Computed values

Crystal & Symmetry & Case & Functional & CBM depth below vacuum [eV] \\
\hline
Pb3SnSe2Te2 & Cm & (010) surface, 11.0 Å film & DFT-LDA & 4.24 \\
ordered Mg0.5Zn0.5Te & Pna21 & (010) surface, 4.4 Å film & PBEsol+D3(BJ) & 2.66 \\
ordered Mg0.5Zn0.5S0.5Se0.5 & P63mc & (10-10) surface, 10.4 Å film & AM05 & 3.57 \\
Na2AgCl3 & I4/mmm & (110) surface, 11.1 Å film & HSE & 2.50 \\
In2GaNSb2 & P3m1 & (11-20) surface, 8.2 Å film & GGA-PBEsol & 4.38 \\
TiHf2S6 & P-31m & sheet, 1 layer & r²SCAN & 5.46 \\
InLuI6 & C2 & 2D slab, 1 layer & HSE06+D3 & 4.34 \\
InSiTeS2 & - & 2D slab & HSE & 4.07 \\
CsScS2 & R3m & (11-20) surface, 9.6 Å film & DFT-LDA & 2.33 \\
KCl2 & C2/m & (010) surface, 6.5 Å film & HSE12 & 2.37 \\
Cd2SrK2O4 & C2/m & (010) surface, 7.4 Å film & GGA-PBEsol & 2.39 \\
SrBi2O4 & R-3m & sheet, 1 layer & rev-vdW-DF2 & 1.73 \\